PBEsol on HSE06 geometries predicts that a complex of a substitutional Zr impurity at the Y site and a substitutional Ca impurity at the Y site in cubic yttrium(III) oxide (space group Ia3̄, #206) (charge -1, spin 1/2, on the Y site with 6 O at a mean 2.28 Å and the Y site with 6 O at a mean 2.28 Å, about C1 symmetry, nucleus: Y with 6 O at 2.24 to 2.37 Å, 3.81 Å from the atom with the most spin) (remark: hardly checked against measurements for such a metal; the orbital term is left out, and may be large; the isotropic part lacks core polarization) has an isotropic ⁸⁹Y hyperfine coupling a of -14.8 MHz and an axial ⁸⁹Y hyperfine coupling b (A∥ = a + 2b) of -2.15 MHz.